formula & space group & functional & result & experimental value \\
\hline
gamma-MgAgSb & - & LAK & DOS near EF (about ±0.4 eV) 0.143 states/eV per atom & - \\
LiAlSi2O6 & C222 & hybrid DFT (HSE06) & ΔEf -2.98 eV atom⁻¹ & LiAlSi2O6 (α spodumene, C2/c): formation enthalpy -730.1 kcal/mol (298 K) \\
KCuSe & Cmcm & DFT (PBEsol) & ΔEf -0.59 eV atom⁻¹ & - \\
Gd3ScS & Pm-3m & TM & total magnetic moment per atom 4.65 μ_B/atom & - \\